PBEsol with spin–orbit coupling gives Pt5AgSi (space group P4/mmm, no. 123) a Drude plasma frequency in the a direction of 5.0 eV and a c-axis plasma frequency of 3.8 eV.

r²SCAN with spin–orbit coupling predicts that electron transport in ordered InTe0.5S2.5 (space group P1, no. 1) has a Seebeck coefficient (1e+18 cm⁻³ doping, 900 K) of -711 μV/K, a Seebeck coefficient (1e+19 cm⁻³ doping, 900 K) of -512 μV/K, a Seebeck coefficient (1e+20 cm⁻³ doping, 900 K) of -315 μV/K and a Seebeck coefficient (1e+21 cm⁻³ doping, 900 K) of -126 μV/K.

r2SCAN meta-GGA predicts that CuAlCr4S8 (space group F-43m, no. 216) has a minimum aluminum–sulfur bond distance d_min of 2.27 Å, a minimum copper–sulfur bond distance d_min of 2.29 Å and a minimum chromium–sulfur bond distance d_min of 2.37 Å.

r²SCAN+U and HSE06 predicts that Ca2Mn2Si4O11(OH)4·2H2O (space group C2, no. 5) has an ε(0) of 7.

r2SCAN meta-GGA gives YSiF7 (space group P2_1, no. 4) (remark: without LO-TO splitting) a maximum zone-center phonon frequency (no LO-TO splitting) of 744 1/cm.

r2SCAN meta-GGA predicts that PtScTaO6 (space group P4_2nm, no. 102) (at a temperature of 600 K) has a frequency at 50% cumulative lattice thermal conductivity of 68 1/cm and a frequency at 90% cumulative lattice thermal conductivity of 171 1/cm.

HSE06 with spin–orbit coupling gives holes in AuN2Te (space group P-1) a Seebeck coefficient (1e+18 cm⁻³ doping, 300 K) of 532 μV/K, a Seebeck coefficient (1e+19 cm⁻³ doping, 300 K) of 334 μV/K, a Seebeck coefficient (1e+20 cm⁻³ doping, 300 K) of 140 μV/K and a Seebeck coefficient (1e+21 cm⁻³ doping, 300 K) of 21 μV/K.

r2SCAN meta-GGA gives Mn3Pt (space group P-4m2) an αV/3 at 300 K of 12.8 10⁻⁶/K, a mean coefficient of linear thermal expansion from 300 to 1000 K of 13.3 10⁻⁶/K, a fully quasi-harmonic thermal expansion coefficient at 300 K of 13.7 10⁻⁶/K, an electronic contribution to the thermal expansion coefficient of -0.1 10⁻⁶/K, a thermodynamic Gruneisen parameter (300 K) of 1.71 and a thermal pressure coefficient at 300 K of 4.6 MPa/K.